Formula  Symmetry  Case  Functional  Remark  Energy relative to the P3m1 order [meV/atom]
monoclinic ordered In0.5Al0.5N  Cm, No. 8  Cm order with 54% unlike pairs  PBEsol  -  -33.49
trigonal ordered MoS0.5Se1.5  P-3m1, No. 164  P-3m1 order with 20% unlike pairs  GFN1-xTB (tight binding)  doubtful: it relaxed to a cell whose proportions differ from the given one's by over 8%  1.745
hexagonal TaNbVN3  P-6m2, No. 187  P-6m2 order with 14% unlike pairs  PBE  doubtful: it includes the strain energy of another functional's geometry  -0.337
trigonal ordered WS1.5Se0.5  P-3m1, No. 164  P-3m1 order with 5% unlike pairs  PBE+D3(BJ)  -  1.090
trigonal YScInN3  P-3m1, No. 164  P-3m1 order with 33% unlike pairs  LDA  doubtful: it includes the strain energy of another functional's geometry  0.553
trigonal MoSSe  P-3m1, No. 164  -  PET-OMAD-S+D3(BJ) (machine-learned potential)  -  1.967
Mo2S3Se  P-6m2  P-6m2 order with 15% unlike pairs  LDA  doubtful: it includes the strain energy of another functional's geometry  2.260
trigonal ordered GaTe0.75Se0.25  P-3m1, No. 164  P-3m1 order with 0% unlike pairs  PET-MAD-S 1.6+D3(BJ) (machine-learned potential)  -  0.884
Sn2SSe3  P-3m1  P-3m1 order with 25% unlike pairs  PBEsol+D3(BJ)  doubtful: it relaxed to a cell whose proportions differ from the given one's by over 8%  0.030
Cd2Zn2Se2TeS  P31m  -  PBE+D3(BJ)  doubtful: it includes the strain energy of another functional's geometry  -14.86
triclinic ordered Cd0.5Zn0.5O  P1, No. 1  -  PET-MAD-S 1.6+D3(BJ) (machine-learned potential)  -  -25.19
trigonal ZrNbN2  P-3m1, No. 164  -  optB86b-vdW  doubtful: it includes the strain energy of another functional's geometry  5.628
rhombohedral FeCoO2  R-3m, No. 166  -  PET-OMat-S (machine-learned potential)  doubtful: it relaxed to a cell whose proportions differ from the given one's by over 8%  -0.282
trigonal ordered InSe0.25S0.75  P-3m1, No. 164  P-3m1 order with 0% unlike pairs  optB88-vdW  doubtful: it includes the strain energy of another functional's geometry  -0.237
HfNb2Mo3N6  P-6m2  P-6m2 order with 33% unlike pairs  LAK  doubtful: it includes the strain energy of another functional's geometry  3.466
trigonal WTeMoO9  P-3m1, No. 164  P-3m1 order with 100% unlike pairs  PBEsol  -  0.003